Computed values

* Y3Ga2PbGe (Cm): HSE06 DOS near EF (about ±0.2 eV) 0.431 states/eV per atom
* Ti3S4SeTe (P3m1), at 2 GPa: GFN1-xTB (tight binding) (remark: doubtful: it relaxed to a cell whose proportions differ from the given one's by over 8%) DOS near EF (about ±0.2 eV) 1.778 states/eV per atom
* NbZrSe4 (P2/m): revTPSS DOS near EF (about ±0.2 eV) 0.439 states/eV per atom
* InTe (Pm-3m), at 6 GPa: HSE06 DOS near EF (about ±0.2 eV) 0.416 states/eV per atom, average Fermi velocity 10.39 10⁵ m/s
* Ga3Fe3Mn2 (Pmmm): rMS-RPBEl DOS near EF (about ±0.2 eV) 0.527 states/eV per atom, spin polarization ratio near the Fermi energy -23.65 %, largest local spin magnetic moment μ_spin 2.978 Bohr magnetons
* Cr3Ge (Fm-3m), +0.5% biaxial strain in the (111) plane: PBEsol DOS near EF (about ±0.2 eV) 0.874 states/eV per atom, average Fermi velocity 2.202 10⁵ m/s, spin polarization ratio near the Fermi energy -41.63 %, largest local spin magnetic moment μ_spin 1.383 Bohr magnetons, magnetocrystalline anisotropy energy E_MCA (positive favors an easy axis) 0.001 meV per atom, volumetric magnetocrystalline anisotropy Kmc (positive for easy axis, negative for easy plane) 0.007 MJ/m³
* ordered Sn0.5Ge0.5GaP2 (Fmm2): HSE06 DOS near EF (about ±0.2 eV) 0.192 states/eV per atom
* Ti6IrBi (Pm-3): vdW-DF-cx DOS near EF (about ±0.2 eV) 1.136 states/eV per atom
* Ir7Zr (Fm-3m): MS2 DOS near EF (about ±0.2 eV) 0.723 states/eV per atom
* InPtCu7 (Imm2): PBEsol DOS near EF (about ±0.2 eV) 0.321 states/eV per atom
* Ru4PtGa5 (P4/mmm): HSE06 DOS near EF (about ±0.2 eV) 0.397 states/eV per atom, GH 95.35 GPa, E_VRH 250.2 GPa, c11 334.4 GPa, c12 181.1 GPa, c13 147.9 GPa
* Pd2CaGeSi (P4/nmm): MS1 DOS near EF (about ±0.2 eV) 0.439 states/eV per atom
* Nb6Ti2Zr (C2/m): r2SCAN DOS near EF (about ±0.2 eV) 1.555 states/eV per atom, GH 26.00 GPa, E_VRH 73.56 GPa, Voigt-Reuss-Hill Poisson ratio ν_VRH 0.415, vL (polycrystal) 4.879 km s⁻¹, isotropic aggregate VS 1.862 km s⁻¹
* V3WP4 (Pm): optB88-vdW DOS near EF (about ±0.2 eV) 0.480 states/eV per atom
* Cu2Au3 (P-3m1), uniaxial strain ε = +3.6% along [11-20]: HSE06 DOS near EF (about ±0.2 eV) 0.232 states/eV per atom
* Ir4MoHf5 (P4/mmm): HSE06 DOS near EF (about ±0.2 eV) 0.455 states/eV per atom